DFT results

Task: estimate the r2SCAN+rVV10//rev-vdW-DF2 result for the decomposition of the BCl adsorbate to B and Cl adatoms on rhodium (211) (remark: not checked against measurements; the slab's lower magnetic state isn't used).
Answer: reaction energy with each species adsorbed separately -0.72 eV

Task: estimate the HSE06-D3(BJ)//r2SCAN+rVV10 result for the reaction N-H* + MoOF4 → N-MoOF3* + HF at a full inhibitor layer of acetic acid (bound by AcOH + NH2* → C2H3O2* + NH3; 4.3 per nm²) on amorphous Si<sub>3</sub>N<sub>4</sub> surface with 4.3 NH<sub>2</sub> nm⁻² and 4.3 NH nm⁻² (1.16 nm² supercell) (remark: not checked against measurements; its edge-sharing tetrahedra may be unusually reactive; one patch of a glass that a learned potential made; the slab has a lower form).
Answer: reaction energy from the separated reactants to the adsorbed products -0.73 eV and reaction energy between isolated reactants and isolated products -0.23 eV